Computed values

compound & system & theory & remark & Rice-Wang change in cleavage work per impurity atom (negative when embrittling), impurity left on the RuAl side of the cleaved interface [eV] \\
\hline
S substituting for Ru at the metastable form of the coincidence interface of RuAl(110) with O-terminated α-quartz SiO2(0001) & one solute per 1.26 nm² of interface, lattice-matched at 10:6 surface cells with a 0° twist, mismatch strain of 1.1% and -1% taken up by SiO2 & RPBE & the same calculation in r2SCAN missed its lab check; an idealized interface, with no sites tried inside the SiO2; the partner has distorted; the clean interface may be only metastable; a lower, rearranged form isn't counted; the host has moments that may be an artifact; the interface was relaxed in a higher electronic state; the conductor would break within itself first; the fracture surfaces are metastable; the bare oxygen-rich face may have a lower form & 0.03 \\